{"compound": "beta-Fe2O5P", "space_group": "I41/amd", "method": "r2SCAN+U", "calculated energy band gap [eV]": 0.00}
{"compound": "Cs2TlNiO4", "space_group": "I-4", "method": "r2SCAN+U", "calculated energy band gap [eV]": 1.55}